r²SCAN run on YAlO3 (R-3c) finished: reciprocal of the direction-averaged inverse hole effective mass = 0.959 m_0
PBEsol run on Al4As2PSb (R3m, #160) finished: reciprocal of the direction-averaged inverse hole effective mass = 0.261 m_0
PBE+D3(BJ) run on In4S3Se (P3m1, #156) finished: reciprocal of the direction-averaged inverse hole effective mass = 0.227 m_0, shear modulus (VRH average) = 15.70 GPa, Hill Young's modulus EH = 39.95 GPa, elastic tensor component C11 = 70.32 GPa, elastic tensor component C12 = 23.58 GPa
r²SCAN+rVV10 run on O2PbSn (Cmc21, #36), at 4.5 gigapascals finished: reciprocal of the direction-averaged inverse hole effective mass = 1.151 m_0
WC run on CaTiO3 (R3m) finished: reciprocal of the direction-averaged inverse hole effective mass = 1.277 m_0
PBE run on titanium dioxide(B) (C2/m, #12), +3% (001) biaxial strain (remark: doubtful) finished: reciprocal of the direction-averaged inverse hole effective mass = 4.396 m_0; vs measured: unstrained TiO2 (anatase, I41/amd): hole mass 0.8 m_e
PBE+D3(BJ) run on Al4SSe3 (P3m1, #156) finished: reciprocal of the direction-averaged inverse hole effective mass = 0.462 m_0, shear modulus (VRH average) = 19.07 GPa, Hill Young's modulus EH = 47.58 GPa, elastic tensor component C11 = 97.01 GPa, elastic tensor component C12 = 26.31 GPa
PBE run on AsAu2BiO8 (C2, #5), uniaxial [100] strain of +3%, laterally clamped finished: reciprocal of the direction-averaged inverse hole effective mass = 4.118 m_0, energy relative to the unstrained structure = 2.858 meV/atom, uniaxial stress (tension positive) = 2.111 GPa